DFT results

TaWS2Te2 (P3m1) was studied in hybrid DFT (HSE06), where its density of states N(E) averaged over approximately E$_F$ ± 0.2 eV equals 0.433 states/eV per atom.
Ti$_3$TaC$_4$ (Pm$\bar{3}$m, No. 221) was studied in DFT (r2SCAN), where its λ equals 0.382 and its mean free path l$_e$ of conduction electrons at 300 K equals 9.576 nm.
Within HSE06+D3, Y2H2SeS3 (Pm) is found to have a volume per atom of 22.5 Å3/atom.
ordered Ti$_2$Ta$_{0.5}$Nb$_{0.5}$Mo$_3$ (Cm, No. 8) was studied in DFT-PBEsol, where its longitudinal sound speed in the polycrystalline material equals 5.669 km s⁻¹, its speed of sound (shear waves, polycrystal) equals 2.725 km s⁻¹ and its elastic Debye temperature θ$_D$ equals 363.7 K.
CdRh2In (Fm-3m) was studied in HSEsol, where its theoretical energy gap equals 0.00 eV.
Within DFT-PBEsol, NbTaGe (Fmmm, No. 69) is found to have a formation energy of -0.39 eV/atom.
Ta2NbPd6Al3 (Cmmm) was studied in hybrid DFT (HSE06), where its formation energy equals -0.71 eV/atom.
Within DFT-PBEsol, InAl2N3 (P-3m1) (+2% uniaxial strain along [1-100]) is found to have a volume per atom of 9.8 Å3/atom.
InZnRbBr$_6$ (P312, No. 149) was studied in optPBE-vdW, where its hole eff. mass (directional harmonic avg.) equals 1.681 m_e.
ordered Mg$_{1.5}$Zn$_{0.5}$SnO$_4$ (P$\bar{3}$m1, No. 164) was studied in DSH, where its theoretical energy gap equals 4.76 eV.
LiAgGa2Se4 (I-42m) was studied in DFT (r2SCAN), where its CBM effective mass equals 0.17 m_e.
SnAl$_2$ZnN$_4$ (I$\bar{4}$, No. 82) was studied in MACE-MPA-0+D3(BJ) (machine-learned potential), where its G$_H$ equals 85.24 GPa, its isotropic Young's modulus in the Voigt–Reuss–Hill (VRH) scheme equals 220.6 GPa, its C11 equals 239.9 GPa, its C12 equals 149.1 GPa, its C13 equals 147.4 GPa and its C33 equals 238.4 GPa.